Computed values

formula; system; theory; remark; result
a-InGaZnO4 obtained at a quenching rate of 270 K ps⁻¹; "Ga atom (bonded to 5 O; 2.45 Å from the defect) at interstitial H (charge -1; as a hydroxyl; nearest metals Zn at 2.4 Å, Ga at 2.4 Å, Ga at 2.5 Å, In at 2.7 Å and Zn at 2.7 Å)"; r2SCAN meta-GGA; "not checked against measurements; a learned potential made the glass; the structure isn't a minimum in HSE06; it may ionize in a larger cell; metals trap two of the electrons, and in HSE06 such forms are almost never as stable as charge +1; without the cell's charged background, about 0.2 eV higher per unit of positive charge; with the core hole its sign may differ"; "Ga 1s XPS binding energy shift (initial-state approximation) referenced to the mean of all Ga sites in the defect-free film 0.10 eV; initial-state Ga 1s core-level binding energy shift relative to the same atom in the defect-free structure 0.25 eV"
glassy Ga2O3; "Ga atom (bonded to 5 O; to 4 O without the defect; 3.35 Å from the defect) at an O vacancy (charge +2; the missing O was bonded to 3 Ga; nearest metals Ga at 2.3 Å, Ga at 2.4 Å, Ga at 2.7 Å, Ga at 3.0 Å and Ga at 3.3 Å)"; r2SCAN meta-GGA; "not checked against measurements; a learned potential made the glass; without the cell's charged background, about 0.2 eV higher per unit of positive charge; with the core hole its sign may differ"; "Ga 1s XPS binding energy shift (initial-state approximation) referenced to the mean of all Ga sites in the defect-free film 0.23 eV; initial-state Ga 1s core-level binding energy shift relative to the same atom in the defect-free structure 0.39 eV"
amorphous In-Ga-Zn-O (In:Ga:Zn = 2:3:1); "Ga atom (bonded to 6 O; 3.79 Å from the defect) at an O vacancy holding one H (charge -1; as H on metal; the missing O was bonded to 2 In and 1 Ga; nearest metals Ga at 1.8 Å, In at 2.2 Å, In at 2.2 Å, Ga at 3.4 Å and In at 3.5 Å)"; r2SCAN meta-GGA; "not checked against measurements; a learned potential made the glass; it may ionize in a larger cell; metals trap two of the electrons, and in HSE06 such forms are almost never as stable as charge +1; includes a lasting rearrangement of the glass; without the cell's charged background, about 0.2 eV higher per unit of positive charge; with the core hole its sign may differ"; "Ga 1s XPS binding energy shift (initial-state approximation) referenced to the mean of all Ga sites in the defect-free film -0.20 eV; initial-state Ga 1s core-level binding energy shift relative to the same atom in the defect-free structure -0.01 eV"
amorphous In-Ga-Zn-O (In:Ga:Zn = 1:3:2); "Ga atom (bonded to 4 O; 3.58 Å from the defect) at interstitial H (charge +1; as a hydroxyl; nearest metals Ga at 2.5 Å, Zn at 2.7 Å, In at 2.8 Å, Ga at 3.4 Å and Ga at 3.4 Å)"; r2SCAN meta-GGA; "not checked against measurements; a learned potential made the glass; without the cell's charged background, about 0.2 eV higher per unit of positive charge; with the core hole its sign may differ"; "Ga 1s XPS binding energy shift (initial-state approximation) referenced to the mean of all Ga sites in the defect-free film 0.32 eV; initial-state Ga 1s core-level binding energy shift relative to the same atom in the defect-free structure -0.10 eV"
amorphous Ga-Zn oxide (Ga:Zn = 1:5); "Ga atom (neighbours O at 1.83, 1.84, 1.84 and 1.89 Å; nearest metal Zn at 2.96 Å), defect-free, quenched sample 2"; r2SCAN meta-GGA; "not checked against measurements; a learned potential made the glass"; Ga 1s XPS binding energy shift (initial-state approximation) referenced to the mean of all Ga sites in the defect-free film -0.21 eV
amorphous In-Ga-Zn-O (In:Ga:Zn = 1:1:2); "Ga atom (bonded to 4 O; 3.62 Å from the defect) at an O vacancy holding two H (charge +2; as one H on metal and a hydroxyl; the missing O was bonded to 1 In and 3 Zn; nearest metals Zn at 2.0 Å, Zn at 2.0 Å, In at 2.1 Å, Zn at 2.4 Å and Zn at 3.6 Å)"; r2SCAN meta-GGA; "not checked against measurements; a learned potential made the glass; without the cell's charged background, about 0.2 eV higher per unit of positive charge; with the core hole its sign may differ"; "Ga 1s XPS binding energy shift (initial-state approximation) referenced to the mean of all Ga sites in the defect-free film 0.03 eV; initial-state Ga 1s core-level binding energy shift relative to the same atom in the defect-free structure 0.23 eV"
amorphous gallium-zinc oxide (1:1 Ga:Zn); "Ga atom (with a share of the trapped electrons; neighbours O at 1.89, 2.01 and 2.05 Å; nearest metal Zn at 2.41 Å; 2.92 Å from the defect) at interstitial H (charge -1; as a hydroxyl; nearest metals Ga at 2.4 Å, Zn at 2.4 Å, Ga at 2.7 Å, Ga at 2.8 Å and Ga at 2.8 Å)"; r2SCAN meta-GGA; "not checked against measurements; a learned potential made the glass; metals trap two of the electrons, and in HSE06 such forms are almost never as stable as charge +1; includes a lasting rearrangement of the glass; without the cell's charged background, about 0.2 eV higher per unit of positive charge; with the core hole its sign may differ"; "Ga 1s XPS binding energy shift (initial-state approximation) referenced to the mean of all Ga sites in the defect-free film -0.25 eV; initial-state Ga 1s core-level binding energy shift relative to the same atom in the defect-free structure -0.33 eV"
amorphous gallium-zinc oxide (2:1 Ga:Zn); "Ga atom (bonded to 4 O; 2.17 Å from the defect) at an O vacancy (charge +2; the missing O was bonded to 3 Ga; nearest metals Ga at 2.2 Å, Ga at 2.2 Å, Ga at 2.8 Å, Ga at 3.3 Å and Zn at 3.4 Å)"; r2SCAN meta-GGA; "not checked against measurements; a learned potential made the glass; includes a lasting rearrangement of the glass; without the cell's charged background, about 0.2 eV higher per unit of positive charge; with the core hole its sign may differ"; "Ga 1s XPS binding energy shift (initial-state approximation) referenced to the mean of all Ga sites in the defect-free film 0.93 eV; initial-state Ga 1s core-level binding energy shift relative to the same atom in the defect-free structure 0.17 eV"
amorphous In-Ga-Zn-O (In:Ga:Zn = 2:2:1); "Ga atom (bonded to 4 O; 2.40 Å from the defect) at interstitial H (charge +1; as a hydroxyl; nearest metals Ga at 2.4 Å, In at 2.5 Å, Ga at 2.7 Å, Ga at 2.8 Å and In at 3.2 Å)"; r2SCAN meta-GGA; "not checked against measurements; a learned potential made the glass; without the cell's charged background, about 0.2 eV higher per unit of positive charge; with the core hole its sign may differ"; "Ga 1s XPS binding energy shift (initial-state approximation) referenced to the mean of all Ga sites in the defect-free film -0.09 eV; initial-state Ga 1s core-level binding energy shift relative to the same atom in the defect-free structure 0.14 eV"
amorphous In-Ga-Zn-O (In:Ga:Zn = 3:2:1); "Ga atom (bonded to 5 O; 2.71 Å from the defect) at an O vacancy holding two H (charge 0; as two H on metals; the missing O was bonded to 2 In and 1 Zn; nearest metals In at 2.0 Å, Zn at 2.3 Å, In at 2.4 Å, Ga at 2.8 Å and Ga at 3.4 Å)"; r2SCAN meta-GGA; "not checked against measurements; a learned potential made the glass; with the core hole its sign may differ"; "Ga 1s XPS binding energy shift (initial-state approximation) referenced to the mean of all Ga sites in the defect-free film -0.09 eV; initial-state Ga 1s core-level binding energy shift relative to the same atom in the defect-free structure 0.06 eV"
amorphous In-Ga-Zn-O (In:Ga:Zn = 1:2:1); "Ga atom (bonded to 4 O; 3.71 Å from the defect) at interstitial H (charge -1; as a hydroxyl; nearest metals Ga at 2.4 Å, In at 2.5 Å, Ga at 2.8 Å, Ga at 2.9 Å and In at 3.0 Å)"; r2SCAN meta-GGA; "not checked against measurements; a learned potential made the glass; it may ionize in a larger cell; metals trap two of the electrons, and in HSE06 such forms are almost never as stable as charge +1; includes a lasting rearrangement of the glass; without the cell's charged background, about 0.2 eV higher per unit of positive charge; with the core hole its sign may differ"; "Ga 1s XPS binding energy shift (initial-state approximation) referenced to the mean of all Ga sites in the defect-free film -0.11 eV; initial-state Ga 1s core-level binding energy shift relative to the same atom in the defect-free structure 0.02 eV"
amorphous indium-gallium oxide (1:5 In:Ga); "Ga atom (with a share of the trapped electrons; neighbours O at 1.86, 1.88 and 1.91 Å; nearest metal Ga at 2.43 Å; 3.22 Å from the defect) at an O vacancy holding one H (charge -1; as H on metal; the missing O was bonded to 3 Ga; nearest metals Ga at 1.9 Å, Ga at 2.0 Å, Ga at 2.6 Å, Ga at 3.2 Å and Ga at 3.4 Å)"; r2SCAN meta-GGA; "not checked against measurements; a learned potential made the glass; metals trap two of the electrons, and in HSE06 such forms are almost never as stable as charge +1; without the cell's charged background, about 0.2 eV higher per unit of positive charge; with the core hole its sign may differ"; "Ga 1s XPS binding energy shift (initial-state approximation) referenced to the mean of all Ga sites in the defect-free film -0.28 eV; initial-state Ga 1s core-level binding energy shift relative to the same atom in the defect-free structure -0.38 eV"
amorphous In-Ga-Zn-O (In:Ga:Zn = 2:1:1); "Ga atom (bonded to 4 O; 3.86 Å from the defect) at an O vacancy (charge 0; the missing O was bonded to 1 In, 1 Ga and 1 Zn; nearest metals Zn at 1.5 Å, Ga at 1.7 Å, In at 2.1 Å, Ga at 2.9 Å and Zn at 3.5 Å)"; r2SCAN meta-GGA; "not checked against measurements; a learned potential made the glass; with the core hole its sign may differ"; "Ga 1s XPS binding energy shift (initial-state approximation) referenced to the mean of all Ga sites in the defect-free film 0.11 eV; initial-state Ga 1s core-level binding energy shift relative to the same atom in the defect-free structure -0.11 eV"
amorphous gallium-zinc oxide (1:2 Ga:Zn); "Ga atom (bonded to 5 O; 3.94 Å from the defect) at an O vacancy (charge +2; the missing O was bonded to 4 Zn; nearest metals Zn at 2.2 Å, Zn at 2.6 Å, Zn at 3.0 Å, Ga at 3.1 Å and Zn at 3.2 Å)"; r2SCAN meta-GGA; "not checked against measurements; a learned potential made the glass; without the cell's charged background, about 0.2 eV higher per unit of positive charge; with the core hole its sign may differ"; "Ga 1s XPS binding energy shift (initial-state approximation) referenced to the mean of all Ga sites in the defect-free film 0.12 eV; initial-state Ga 1s core-level binding energy shift relative to the same atom in the defect-free structure 0.35 eV"
amorphous indium-gallium oxide (1:1 In:Ga); "Ga atom (bonded to 4 O; 3.04 Å from the defect) at an O vacancy holding two H (charge 0; as two H on metals; the missing O was bonded to 2 In and 1 Ga; nearest metals Ga at 1.9 Å, In at 2.1 Å, In at 2.2 Å, Ga at 3.6 Å and In at 3.7 Å)"; r2SCAN meta-GGA; "not checked against measurements; a learned potential made the glass; with the core hole its sign may differ"; "Ga 1s XPS binding energy shift (initial-state approximation) referenced to the mean of all Ga sites in the defect-free film 0.00 eV; initial-state Ga 1s core-level binding energy shift relative to the same atom in the defect-free structure -0.12 eV"
amorphous indium-gallium oxide (3:1 In:Ga); "Ga atom (bonded to 4 O; 2.04 Å from the defect) at an O vacancy (charge +2; the missing O was bonded to 1 In and 2 Ga; nearest metals Ga at 2.0 Å, Ga at 2.1 Å, In at 2.2 Å, Ga at 3.2 Å and In at 3.2 Å)"; r2SCAN meta-GGA; "not checked against measurements; a learned potential made the glass; without the cell's charged background, about 0.2 eV higher per unit of positive charge; with the core hole its sign may differ"; "Ga 1s XPS binding energy shift (initial-state approximation) referenced to the mean of all Ga sites in the defect-free film 0.28 eV; initial-state Ga 1s core-level binding energy shift relative to the same atom in the defect-free structure -0.04 eV"